amorphous indium gallium zinc oxide with an atomic ratio of In:Ga:Zn = 2:1:1, O atom (neighbours In at 2.08 Å (which has 5 O), In at 2.10 Å (4 O), In at 2.27 Å (4 O), In at 2.30 Å (5 O); 2.69 Å from the defect) at an O vacancy (charge 0; the missing O was bonded to 3 In and 1 Zn; nearest metals Zn at 1.5 Å, In at 2.1 Å, In at 2.1 Å, In at 2.6 Å and In at 3.5 Å), broadened by 1 eV, energy scale aligned to the experimental peak of ZnO
functional: LAK with a full core hole on r2SCAN geometries
remark: such values missed their lab check; a learned potential made the glass; it may ionize in a larger cell
photon energy of the 5th of 5 absorption maxima at the oxygen K edge: 545.7 eV

amorphous In-Ga-Zn oxide (In:Ga:Zn = 3:1:1), O atom (neighbours Ga at 1.90 Å (which has 5 O), In at 2.01 Å (4 O), In at 2.03 Å (5 O); 2.67 Å from the defect) at an O vacancy (charge 0; the missing O was bonded to 4 In; nearest metals In at 1.9 Å, In at 2.3 Å, In at 2.6 Å, In at 2.6 Å and In at 2.8 Å), 1 eV broadening, energy scale calibrated to ZnO's measured peak
functional: LAK with a full core hole on r2SCAN geometries
remark: such values missed their lab check; a learned potential made the glass; it may ionize in a larger cell
photon energy of the 5th of 5 absorption maxima at the oxygen K edge: 545.8 eV

amorphous In-Zn oxide (In:Zn = 5:1), O atom (neighbours In at 2.08 Å (which has 6 O), In at 2.22 Å (6 O), Zn at 2.25 Å (5 O), In at 2.27 Å (6 O)), defect-free, quenched sample 2, 1 eV broadening, energy scale calibrated to ZnO's measured peak
functional: LAK with a full core hole on r2SCAN geometries
remark: such values missed their lab check; a learned potential made the glass
photon energy of the 5th of 5 absorption maxima at the oxygen K edge: 543.7 eV

amorphous indium-zinc oxide (2:1 In:Zn), O atom (neighbours Zn at 1.93 Å (which has 4 O), Zn at 2.07 Å (3 O), In at 2.16 Å (6 O), In at 2.41 Å (6 O); 3.54 Å from the defect) at an O vacancy (charge 0; the missing O was bonded to 1 In and 2 Zn; nearest metals Zn at 1.7 Å, In at 1.8 Å, Zn at 2.4 Å, In at 3.5 Å and In at 3.5 Å), broadened by 1 eV, energy scale aligned to the experimental peak of ZnO
functional: LAK with a full core hole on r2SCAN geometries
remark: such values missed their lab check; a learned potential made the glass; includes a lasting rearrangement of the glass
photon energy of the 5th of 5 absorption maxima at the oxygen K edge: 544.2 eV

amorphous indium-zinc oxide (1:3 In:Zn), O atom (neighbours Zn at 1.86 Å (which has 3 O), Zn at 1.95 Å (4 O), Zn at 2.02 Å (4 O), Zn at 2.12 Å (5 O); 2.69 Å from the defect) at an O vacancy (charge +2; the missing O was bonded to 1 In and 3 Zn; nearest metals Zn at 2.2 Å, Zn at 2.4 Å, Zn at 2.4 Å, In at 2.6 Å and Zn at 3.1 Å), broadened by 1 eV, energy scale aligned to the experimental peak of ZnO
functional: r2SCAN with a full core hole
remark: such values missed their lab check; a learned potential made the glass
photon energy of the 5th of 5 absorption maxima at the oxygen K edge: 546.3 eV

amorphous In-Ga-Zn oxide (In:Ga:Zn = 1:4:1), O atom (neighbours Ga at 1.84 Å (which has 4 O), Ga at 1.87 Å (4 O), Ga at 2.13 Å (6 O)), defect-free, quenched sample 8, 1 eV broadening, energy scale calibrated to ZnO's measured peak
functional: r2SCAN with half a core hole
remark: such values missed their lab check; a learned potential made the glass
photon energy of the 5th of 5 absorption maxima at the oxygen K edge: 544.6 eV

amorphous indium-gallium oxide (3:1 In:Ga), O atom (neighbours Ga at 1.81 Å (which has 4 O), In at 2.09 Å (6 O), In at 2.13 Å (5 O)), quenched, defect-free, sample ID 6, 1 eV broadening applied, energy calibrant: measured ZnO peak
functional: LAK with a full core hole on r2SCAN geometries
remark: such values missed their lab check; a learned potential made the glass
photon energy of the 5th of 5 absorption maxima at the oxygen K edge: 547.0 eV

amorphous indium gallium zinc oxide with an atomic ratio of In:Ga:Zn = 2:1:2, O atom (neighbours Ga at 1.86 Å (which has 5 O), Zn at 1.89 Å (5 O), Zn at 1.90 Å (4 O); 3.94 Å from the defect) at an O vacancy (charge +2; the missing O was bonded to 3 In and 1 Zn; nearest metals Zn at 2.0 Å, In at 2.2 Å, In at 2.6 Å, Zn at 2.8 Å and In at 3.2 Å), broadened by 1 eV, energy scale aligned to the experimental peak of ZnO
functional: r2SCAN with a full core hole
remark: such values missed their lab check; a learned potential made the glass
photon energy of the 5th of 6 absorption maxima at the oxygen K edge: 543.3 eV
photon energy of the 6th of 6 absorption maxima at the oxygen K edge: 546.8 eV